- amorphous In-Ga-Zn oxide (In:Ga:Zn = 1:2:1), Zn atom (bonded to 4 O; 3.41 Å from the defect) at an O vacancy (charge 0; the missing O was bonded to 3 Ga; nearest metals Ga at 1.6 Å, Ga at 1.6 Å, Ga at 2.4 Å, Ga at 3.2 Å and Zn at 3.4 Å): DFT (r2SCAN) (remark: such values missed their lab check; a learned potential made the glass) ⁶⁷Zn NQCC (C_Q) -14.2 MHz, quadrupolar asymmetry parameter ηQ 0.73
- the gas-phase dissociative ionization e⁻ + Ir(C5Me5)(C2H4) → Ir(C5Me5)⁺ + C2H4 + 2 e⁻: PBE0-D3(BJ)//ωB97X-D3(BJ) (remark: not checked against measurements) thermodynamic threshold (T = 0 K) 8.73 eV
- A-lanthanum oxide, gadolinium replacing lanthanum: hybrid DFT (HSE06) (remark: the carriers may be the host's own) ZPL position for hole capture by a center of charge -1 4.97 eV, relaxation energy for hole capture in charge state -1 0.88 eV, mean energy of the phonons coupled to hole capture by a centre of charge -1 52 meV, lower limit of the Huang-Rhys parameter for hole capture at q = -1 17.1, classical nonradiative hole-trapping barrier (defect charge -1 before capture) 4.74 eV, emission maximum assuming radiative hole capture by a center of charge -1 4.09 eV
- substrate-free Hf0.5Zr0.5O2 film 5 cation layers thick, cut parallel to the (-111) plane of the monoclinic P21/c crystal, alternating Hf and Zr planes, 4 O adsorbed as peroxide on each surface per 44 Å² cell: one-shot HSE06 on r2SCAN+rVV10 orbitals and geometries (remark: not checked against measurements) surface energy per unit area (mean of both faces, relative to the crystal and free O2 at 0 K) 2.28 J/m2, E_rel w.r.t. monoclinic P21/c bulk and O2(g) at 0 K 624.7 meV per cation, reaction energy per O added to the bare film as a peroxide from O2 (negative if favourable) 0.819 eV, ionisation energy change ΔIE from the bare film (bulk band-edge reference, two-face average) 1.66 eV
- gaseous Mo(NH3), name: amminemolybdenum: ωB97M-V//ωB97X-D3(BJ) (remark: a ground state's spin is unsure) electronic energy difference E(quintet) − E(septet) 0.09 eV
- bare Mo(110), reaction [C6H5O]* + MoCl5 → Cl* + [C6H5O]MoCl4* at a full inhibitor layer of phenol (bound by phenol → C6H5O* + ½ H2; 2.6 per nm²), 1.54 nm² cell: r2SCAN+rVV10 (remark: not checked against measurements) ΔETS (vs. separated reactants) -0.94 eV, reaction energy with the products still adsorbed, referenced to the separated reactants -0.97 eV
- α-tin monoxide, silicon replacing tin: hybrid DFT (HSE06) (remark: an unsure finite-size correction; a less sure level; a charge may not be stable; this method missed its lab check) double donor level (2+/+) above Ev 0.19 eV, double donor level (2+/+) below Ec 0.16 eV, donor level (+/0) above Ev 0.24 eV, donor level (+/0) below Ec 0.11 eV
- chlorine interstitial defect in a-In-Zn-O, In/Zn = 1/5, charge -1, as a chloride ion, with Cl bonded to Zn at 2.44 Å, Zn at 2.59 Å, In at 2.72 Å, Zn at 2.78 Å: DFT (r2SCAN) (remark: a learned potential made the glass) highest harmonic LVM wavenumber of the defect in a rigid host 244 cm-1, Bader charge q_Bader of that Cl -0.68 e
- clean (10-10)-oriented GaN surface, N atom (in C6H18HfN3; bonded to 2 C and Hf, and to Ga of the surface; one of 2 alike) of the adsorbed product of the step Hf(NMe2)4 → Hf(NMe2)3* + NMe2*, 1.01 nm⁻² coverage: HSE06 ΔSCF on r2SCAN+rVV10 geometries (remark: its lab check passed, but had no case like this; the product may have lower forms) N 1s core-level binding energy (CLBE, from the surface's pre-adsorption vacuum level, aligned to one measured peak) 404.02 eV, ΔEB(N 1s) relative to the substrate line 2.23 eV
- benzaldehyde adsorbed on α-cristobalite SiO2(101) with 2.4 OSiMe3 and 2.4 OH per nm², coverage 0.61 per nm², reacted: C8H9O (with CH3 from the surface, on Si): HSE06-D3//r2SCAN+rVV10 (remark: not checked against measurements; one of several forms of this termination; other products may be lower) energy of reactive adsorption from the gas phase, negative for exothermic adsorption -2.09 eV
- polar orthorhombic (Pca21) HfO2 with Sm on 6.25% of the cation sites and compensating vacancies on 1.56% of the O sites, stress-free, one quasi-random Hf30Sm2O63 cell, single domain, axis 1 the long one and 3 along the polarization as counted from fluorite: r2SCAN+rVV10 (remark: not checked against measurements) piezoelectric coefficient d33 -2.5 pm/V, piezoelectric coefficient d31 -2.3 pm/V, piezoelectric coefficient d32 -2.2 pm/V, piezoelectric coefficient d15 -2.6 pm/V, piezoelectric coefficient d24 6.5 pm/V, d33,f with in-plane substrate clamping, along c -3.89 pm/V
- H3PO4(aq) + Ti(OH)3(OTiF3)(aq) → TiF3(OP(O)(OH)2)(aq) + Ti(OH)4(aq), in pure water, 1 M undissociated molecules, continuum solvation only: ωB97M-V/C-PCM//B3LYP-D4 (remark: checked against only a few measurements) Gibbs free energy of reaction at 25 °C 30.0 kJ/mol